Calculated properties

## Pt$_{2}$LaGe (space group No. 63)
PET-OMat-S (machine-learned potential) results
wavenumber of the lowest-lying optical phonon at the Brillouin zone centre (negative if imaginary): 52.77 1/cm

## ThBrCl (space group No. 11)
rVV10 results
wavenumber of the lowest-lying optical phonon at the Brillouin zone centre (negative if imaginary): 74.52 1/cm

## AlZr$_{2}$Si$_{2}$ (space group No. 15)
PET-OMAD-S (machine-learned potential) results
wavenumber of the lowest-lying optical phonon at the Brillouin zone centre (negative if imaginary): 116.3 1/cm

## ZnNi$_{2}$Sc$_{2}$ (space group No. 71)
SevenNet-l3i5 (machine-learned potential) results
wavenumber of the lowest-lying optical phonon at the Brillouin zone centre (negative if imaginary): 63.43 1/cm